DFT results

* a-HfO2 (6.7 OH/nm²), tetrakis(dimethylamido)hafnium adsorbed on a full inhibitor layer of imidazole (bound by imidazole + OH* → C3H3N2* + H2O; 3.3 per nm²), supercell area of 1.19 nm²: optB88-vdW//r²SCAN+rVV10 (remark: not checked against measurements; one patch of a glass that a learned potential made) ΔE_ads for the molecularly adsorbed state (negative = stable) -1.63 eV
* methylated amorphous SiO2 (a model of SiOCH), with 2.8 Si-CH3 and 1.4 OH per nm², dimethylamine adsorbed on a full inhibitor layer of (dimethylamino)trimethylsilane (bound by SiMe3(NMe2) + H* → SiC3H9* + C2H7N; 0.7 per nm²), 1.45 nm² cell: ωB97M-V//r²SCAN+rVV10 (remark: r2SCAN+rVV10 missed its lab check on layers' densities and losses; one patch of a glass that a learned potential made; the slab may have a lower form) ΔE_ads for the molecularly adsorbed state (negative = stable) -0.37 eV
* wurtzite CoO(0001) with 5.7 bridging OH per nm² (a model of cobalt's native oxide), carrying the product of MoOF4 → MoOF3* + F*, H2 adsorbed, supercell area of 1.40 nm²: optB88-vdW//r²SCAN+rVV10 (remark: not checked against measurements; the precursor's own reaction is doubtful; this method nearly closes the oxide's gap) ΔE_ads for the molecularly adsorbed state (negative = stable) -0.11 eV
* pristine Ir(111), tricarbonyl(trimethylenemethane)ruthenium adsorbed on a full inhibitor layer of aniline (bound by aniline → aniline*; 1.3 per nm²), less one molecule per cell,, supercell area of 1.59 nm²: r²SCAN+rVV10 (remark: not checked against measurements) ΔE_ads for the molecularly adsorbed state (negative = stable) -3.40 eV
* bare CoSi2(111), ending in a Si-Co-Si trilayer, MoO2Cl2 adsorbed on a full inhibitor layer of aniline (bound by aniline → C6H6N* + H*; 3.6 per nm²), less one molecule per cell,, 1.10 nm² cell: rev-vdW-DF2//r²SCAN+rVV10 (remark: not checked against measurements; includes a rearrangement of the surface) ΔE_ads for the molecularly adsorbed state (negative = stable) -2.30 eV
* amorphous Si3N4 with 4.3 NH2 and 4.3 NH per nm², tricarbonyl(trimethylenemethane)ruthenium adsorbed on a full inhibitor layer of pinacolborane (bound by HBpin + H* → BC6H12O2* + H2; 1.7 per nm²), less one molecule per cell,, 1.16 nm² cell: HSE06-D3(BJ)//r²SCAN+rVV10 (remark: not checked against measurements; one patch of a glass that a learned potential made; the slab has a lower form) ΔE_ads for the molecularly adsorbed state (negative = stable) -0.88 eV
* disordered RuO2 layer on Ru(0001), with 3.8 OH per nm² (a model of ruthenium's native oxide), carrying the product of WF6 → WF5* + F* (with further changes of bonds), H2 adsorbed, supercell area of 1.57 nm²: RPBE//r²SCAN+rVV10 (remark: not checked against measurements; its electronic state is in doubt; one patch of a glass that a learned potential made; the precursor's own reaction is doubtful) ΔE_ads for the molecularly adsorbed state (negative = stable) 0.10 eV
* bare Cu(100), tricarbonyl(trimethylenemethane)ruthenium adsorbed on a full inhibitor layer of (dimethylamino)trimethylsilane (bound by SiMe3(NMe2) → SiC5H14N* + ½ H2; 2.0 per nm²), 1.01 nm² cell: rev-vdW-DF2//r²SCAN+rVV10 (remark: not checked against measurements) ΔE_ads for the molecularly adsorbed state (negative = stable) -0.48 eV
* bare cubic TaN(100), distorted, acetylacetone (enol) adsorbed, supercell area of 1.54 nm²: optB88-vdW//r²SCAN+rVV10 (remark: not checked against measurements; a structure isn't fully relaxed; its electronic state is in doubt; the ideal slab's distortion is peculiar to this cell) ΔE_ads for the molecularly adsorbed state (negative = stable) -3.16 eV
* pristine W(110), tetrakis(dimethylamido)hafnium adsorbed on a full inhibitor layer of (dimethylamino)dimethyl(octyl)silane (bound by SiMe2(nOct)(NMe2) → SiC11H26N* + CH3*; 1.3 per nm²), supercell area of 1.48 nm²: r²SCAN+rVV10 (remark: not checked against measurements) ΔE_ads for the molecularly adsorbed state (negative = stable) -0.75 eV
* 4H-SiC(0001) surface with each outermost Si atom capped by a single H, bis(ethylbenzene)molybdenum adsorbed, supercell area of 0.98 nm²: rev-vdW-DF2//r²SCAN+rVV10 (remark: not checked against measurements; a structure isn't fully relaxed; crowded by its periodic images; on the hexagonally stacked one of this polytype's two terraces) ΔE_ads for the molecularly adsorbed state (negative = stable) -0.74 eV
* clean TiN(100), RuO4 adsorbed on a full inhibitor layer of butyltrihydroxysilane (bound by Si(nBu)(OH)3 → SiC4H11O3* + ½ H2; 5.6 per nm²), supercell area of 1.78 nm²: rev-vdW-DF2//r²SCAN+rVV10 (remark: not checked against measurements) ΔE_ads for the molecularly adsorbed state (negative = stable) -0.48 eV
* amorphous InGaZnO4 with 6.9 OH per square nanometre, following O-H* + MoOCl4 → O-MoOCl3* + HCl, H2 adsorbed, supercell area of 1.16 nm²: rev-vdW-DF2//r²SCAN+rVV10 (remark: not checked against measurements; one patch of a glass that a learned potential made; the precursor's own reaction is doubtful; the reference surface relaxed to a lower form; the slab has a lower form) ΔE_ads for the molecularly adsorbed state (negative = stable) -0.11 eV
* pristine Ru(0001), tricarbonyl(trimethylenemethane)ruthenium adsorbed on a full inhibitor layer of (tert-butyl)(dimethylamino)dimethylsilane (bound by SiMe2(tBu)(NMe2) → SiC8H20N* + ½ H2; 1.9 per nm²), supercell area of 1.57 nm²: optB88-vdW//r²SCAN+rVV10 (remark: not checked against measurements; it binds more strongly between the inhibitors) ΔE_ads for the molecularly adsorbed state (negative = stable) -0.79 eV
* amorphous MoO3 with 4.1 OH per nm² (a model of molybdenum's native oxide), bis(ethylcyclopentadienyl)ruthenium adsorbed on a full inhibitor layer of bis(dimethylamino)dimethylsilane (bound by SiMe2(NMe2)2 + H* → SiC4H12N* + C2H7N; 2.0 per nm²), less one molecule per cell,, 1.46 nm² cell: r²SCAN+rVV10 (remark: not checked against measurements; one patch of a glass that a learned potential made; the adsorbed precursor is ionized, so this holds only at about one per cell) ΔE_ads for the molecularly adsorbed state (negative = stable) -1.02 eV
* bare Rh(111), tetrakis(dimethylamido)hafnium adsorbed on a full inhibitor layer of (dimethylamino)trimethylsilane (bound by SiMe3(NMe2) → SiC5H14N* + ½ H2; 2.0 per nm²), 0.99 nm² cell: optB88-vdW//r²SCAN+rVV10 (remark: not checked against measurements; its electronic state is in doubt; r2SCAN+rVV10's magnetism here may be an artefact) ΔE_ads for the molecularly adsorbed state (negative = stable) -1.26 eV